With r2SCAN molecular dynamics, we obtain for the recoil ejection of HfF from the surface of hydroxylated monoclinic HfO2(001), with 7.6 bridging OH per nm², then modified (added HF: 0.9 per nm²) (kick along the outward normal to the group HfF as a whole, which has 6 Hf-O bonds to the surface and whose Hf lies 1.90 Å below the highest atom, 1.06 nm² cell at 0 K, one trajectory after a recoil of 18.02 eV, the departing fragment being the kicked atoms with any ligands that hung on them, less any that have broken away) (remark: may be off, as the trajectory didn't conserve energy well) an upward displacement of the departing fragment at t = 276.21 fs of 6.52 Å.